At the r2SCAN level, orthorhombic SmLiGe$_{2}$ in Pnma, No. 62 shows an interband part of Im ε(ω) at a photon energy of 3 eV of 17 and an interband part of Im ε(ω) at a photon energy of 5 eV of 9.8.
At the r2SCAN level, tetragonal GaZn$_{2}$CaSi in I$\bar{4}$m2, No. 119 shows an interband part of Im ε(ω) at a photon energy of 3 eV of 23 and an interband part of Im ε(ω) at a photon energy of 5 eV of 6.4.
At the r2SCAN level, Zr2Pd2Zn in P4/mbm shows an interband part of Im ε(ω) at a photon energy of 3 eV of 15 and an interband part of Im ε(ω) at a photon energy of 5 eV of 8.7.
According to r2SCAN, monoclinic GaAu$_{2}$Ba$_{2}$ in C2/m, No. 12 has an interband part of Im ε(ω) at a photon energy of 3 eV of 3.9 and an interband part of Im ε(ω) at a photon energy of 5 eV of 5.8.
According to r2SCAN+rVV10, tetragonal ZnLa$_{5}$Te$_{4}$ in I4/m, No. 87 has an interband part of Im ε(ω) at a photon energy of 0.5 eV of 41, an interband part of Im ε(ω) at a photon energy of 0.75 eV of 40, an interband part of Im ε(ω) at a photon energy of 1 eV of 26, an interband part of Im ε(ω) at a photon energy of 1.25 eV of 14, an interband part of Im ε(ω) at a photon energy of 1.5 eV of 9.7 and an interband part of Im ε(ω) at a photon energy of 2 eV of 4.9.
At the r2SCAN level, trigonal BeNi$_{2}$Si$_{2}$ in P$\bar{3}$m1, No. 164 shows an interband part of Im ε(ω) at a photon energy of 0.5 eV of 17, an interband part of Im ε(ω) at a photon energy of 0.75 eV of 16, an interband part of Im ε(ω) at a photon energy of 1 eV of 13, an interband part of Im ε(ω) at a photon energy of 1.25 eV of 11, an interband part of Im ε(ω) at a photon energy of 1.5 eV of 11 and an interband part of Im ε(ω) at a photon energy of 2 eV of 12.
According to r2SCAN, monoclinic Al$_{6}$Hf$_{2}$Ge in C2/m, No. 12 has an interband part of Im ε(ω) at a photon energy of 3 eV of 21 and an interband part of Im ε(ω) at a photon energy of 5 eV of 8.4.
According to r2SCAN, orthorhombic Zn$_{2}$Ir$_{3}$MgY$_{3}$ in Amm2, No. 38 has an interband part of Im ε(ω) at a photon energy of 0.5 eV of 37, an interband part of Im ε(ω) at a photon energy of 0.75 eV of 41, an interband part of Im ε(ω) at a photon energy of 1 eV of 36, an interband part of Im ε(ω) at a photon energy of 1.25 eV of 40, an interband part of Im ε(ω) at a photon energy of 1.5 eV of 33 and an interband part of Im ε(ω) at a photon energy of 2 eV of 22.
At the r2SCAN level, monoclinic Ga$_{3}$Cu$_{2}$Hf$_{2}$ in C2/m, No. 12 shows an interband part of Im ε(ω) at a photon energy of 3 eV of 16 and an interband part of Im ε(ω) at a photon energy of 5 eV of 11.
According to r2SCAN, LaIr in Pnma has an interband part of Im ε(ω) at a photon energy of 0.5 eV of 26, an interband part of Im ε(ω) at a photon energy of 0.75 eV of 38, an interband part of Im ε(ω) at a photon energy of 1 eV of 42, an interband part of Im ε(ω) at a photon energy of 1.25 eV of 37, an interband part of Im ε(ω) at a photon energy of 1.5 eV of 39 and an interband part of Im ε(ω) at a photon energy of 2 eV of 33.
According to r2SCAN, BaMg2Au4Al in R-3m has an interband part of Im ε(ω) at a photon energy of 3 eV of 7.1 and an interband part of Im ε(ω) at a photon energy of 5 eV of 4.6.
According to r2SCAN, orthorhombic ZnIrNi$_{2}$ in Pmm2, No. 25 has an interband part of Im ε(ω) at a photon energy of 3 eV of 15 and an interband part of Im ε(ω) at a photon energy of 5 eV of 6.7.
According to r2SCAN, rhombohedral Pt$_{3}$RhSc$_{3}$ in R$\bar{3}$, No. 148 has an interband part of Im ε(ω) at a photon energy of 0.5 eV of 90, an interband part of Im ε(ω) at a photon energy of 0.75 eV of 61, an interband part of Im ε(ω) at a photon energy of 1 eV of 48, an interband part of Im ε(ω) at a photon energy of 1.25 eV of 33, an interband part of Im ε(ω) at a photon energy of 1.5 eV of 24 and an interband part of Im ε(ω) at a photon energy of 2 eV of 16.
At the r2SCAN level, tetragonal LaB$_{2}$C$_{2}$ in P4/mbm, No. 127 shows an interband part of Im ε(ω) at a photon energy of 0.5 eV of 15, an interband part of Im ε(ω) at a photon energy of 0.75 eV of 3.2, an interband part of Im ε(ω) at a photon energy of 1 eV of 1.9, an interband part of Im ε(ω) at a photon energy of 1.25 eV of 4.5, an interband part of Im ε(ω) at a photon energy of 1.5 eV of 2.9 and an interband part of Im ε(ω) at a photon energy of 2 eV of 5.9.
At the r2SCAN level, rhombohedral Pt$_{3}$Ti$_{2}$Mg$_{2}$ in R3m, No. 160 shows an interband part of Im ε(ω) at a photon energy of 3 eV of 12 and an interband part of Im ε(ω) at a photon energy of 5 eV of 8.8.
At the r2SCAN level, orthorhombic NiPa$_{2}$Si$_{3}$ in Pmm2, No. 25 shows an interband part of Im ε(ω) at a photon energy of 0.5 eV of 77, an interband part of Im ε(ω) at a photon energy of 0.75 eV of 55, an interband part of Im ε(ω) at a photon energy of 1 eV of 32, an interband part of Im ε(ω) at a photon energy of 1.25 eV of 25, an interband part of Im ε(ω) at a photon energy of 1.5 eV of 22 and an interband part of Im ε(ω) at a photon energy of 2 eV of 21.
According to r2SCAN, Nb2Ni9Au in P4/mmm has an interband part of Im ε(ω) at a photon energy of 3 eV of 20 and an interband part of Im ε(ω) at a photon energy of 5 eV of 7.2.
At the r2SCAN level, orthorhombic Zn$_{5}$AuZr$_{6}$ in Immm, No. 71 shows an interband part of Im ε(ω) at a photon energy of 3 eV of 14 and an interband part of Im ε(ω) at a photon energy of 5 eV of 7.3.
At the r2SCAN level, orthorhombic Zn$_{3}$AuHf in Pnma, No. 62 shows an interband part of Im ε(ω) at a photon energy of 3 eV of 18 and an interband part of Im ε(ω) at a photon energy of 5 eV of 6.3.
At the r2SCAN level, Sc4MgCu5 in P4/mmm shows an interband part of Im ε(ω) at a photon energy of 3 eV of 8.2 and an interband part of Im ε(ω) at a photon energy of 5 eV of 7.9.
According to r2SCAN, monoclinic Pd$_{8}$Sb$_{2}$As in C2/m, No. 12 has an interband part of Im ε(ω) at a photon energy of 0.5 eV of 64, an interband part of Im ε(ω) at a photon energy of 0.75 eV of 51, an interband part of Im ε(ω) at a photon energy of 1 eV of 34, an interband part of Im ε(ω) at a photon energy of 1.25 eV of 28, an interband part of Im ε(ω) at a photon energy of 1.5 eV of 22 and an interband part of Im ε(ω) at a photon energy of 2 eV of 15.
At the r2SCAN+rVV10 level, trigonal Pt$_{2}$SbTe$_{3}$ in P$\bar{3}$m1, No. 164 shows an interband part of Im ε(ω) at a photon energy of 0.5 eV of 48, an interband part of Im ε(ω) at a photon energy of 0.75 eV of 49, an interband part of Im ε(ω) at a photon energy of 1 eV of 42, an interband part of Im ε(ω) at a photon energy of 1.25 eV of 43, an interband part of Im ε(ω) at a photon energy of 1.5 eV of 32 and an interband part of Im ε(ω) at a photon energy of 2 eV of 24.
At the r2SCAN level, rhombohedral Al$_{6}$InAg$_{2}$Ca$_{3}$ in R$\bar{3}$m, No. 166 shows an interband part of Im ε(ω) at a photon energy of 3 eV of 12 and an interband part of Im ε(ω) at a photon energy of 5 eV of 4.4.
At the r2SCAN level, Y6Rh2Sn in Immm shows an interband part of Im ε(ω) at a photon energy of 3 eV of 12 and an interband part of Im ε(ω) at a photon energy of 5 eV of 6.5.
According to r2SCAN+rVV10, monoclinic BiInBa$_{2}$Sb in P2$_{1}$/m, No. 11 has an interband part of Im ε(ω) at a photon energy of 3 eV of 13 and an interband part of Im ε(ω) at a photon energy of 5 eV of 6.5.
At the r2SCAN level, hexagonal RhNiLa in P$\bar{6}$m2, No. 187 shows an interband part of Im ε(ω) at a photon energy of 3 eV of 18 and an interband part of Im ε(ω) at a photon energy of 5 eV of 7.4.
At the r2SCAN level, Zr5TaC6 in C2/m shows an interband part of Im ε(ω) at a photon energy of 0.5 eV of 5.6, an interband part of Im ε(ω) at a photon energy of 0.75 eV of 9.8, an interband part of Im ε(ω) at a photon energy of 1 eV of 8.1, an interband part of Im ε(ω) at a photon energy of 1.25 eV of 9.0, an interband part of Im ε(ω) at a photon energy of 1.5 eV of 12 and an interband part of Im ε(ω) at a photon energy of 2 eV of 13.
According to r2SCAN, Mg3Rh3Si8 in F-43m has an interband part of Im ε(ω) at a photon energy of 3 eV of 17 and an interband part of Im ε(ω) at a photon energy of 5 eV of 11.
According to r2SCAN, hexagonal PdZr$_{6}$P$_{2}$ in P$\bar{6}$2m, No. 189 has an interband part of Im ε(ω) at a photon energy of 0.5 eV of 74, an interband part of Im ε(ω) at a photon energy of 0.75 eV of 38, an interband part of Im ε(ω) at a photon energy of 1 eV of 37, an interband part of Im ε(ω) at a photon energy of 1.25 eV of 36, an interband part of Im ε(ω) at a photon energy of 1.5 eV of 31 and an interband part of Im ε(ω) at a photon energy of 2 eV of 22.
According to r2SCAN, VAl in Pmma has an interband part of Im ε(ω) at a photon energy of 0.5 eV of 75, an interband part of Im ε(ω) at a photon energy of 0.75 eV of 43, an interband part of Im ε(ω) at a photon energy of 1 eV of 29, an interband part of Im ε(ω) at a photon energy of 1.25 eV of 32, an interband part of Im ε(ω) at a photon energy of 1.5 eV of 23 and an interband part of Im ε(ω) at a photon energy of 2 eV of 20.
At the r2SCAN level, BaMgPtZn2 in Imm2 shows an interband part of Im ε(ω) at a photon energy of 3 eV of 9.0 and an interband part of Im ε(ω) at a photon energy of 5 eV of 3.3.
According to r2SCAN, tetragonal PdIrP in P4/nmm, No. 129 has an interband part of Im ε(ω) at a photon energy of 0.5 eV of 20, an interband part of Im ε(ω) at a photon energy of 0.75 eV of 19, an interband part of Im ε(ω) at a photon energy of 1 eV of 19, an interband part of Im ε(ω) at a photon energy of 1.25 eV of 20, an interband part of Im ε(ω) at a photon energy of 1.5 eV of 23 and an interband part of Im ε(ω) at a photon energy of 2 eV of 22.